Simulation summary

Compound & Space group & Theory & Energy width ΔE of the hyperbolic window [eV] & Mean ε2 over 800–2500 nm (interband only, no Drude term) \\
\hline
tetragonal CaZrIr & P4/nmm, No. 129 & r2SCAN meta-GGA & 0.00 & 18 \\
tetragonal Sr2Zn7Ga & P-4m2, No. 115 & r2SCAN meta-GGA & 0.00 & 32 \\